Simulation summary

Formula, Symmetry, Theory, Remark, Largest atomic moment [μB], Magnetisation [T], Size of the spin polarisation at Fermi level [%], Lead of parallel spins over the best other order [meV per magnetic atom]
Pd9Te, "Cmmm, orthorhombic", r2SCAN, the magnetic order is undecided, 0.24, 0.00, 0.00, 0.0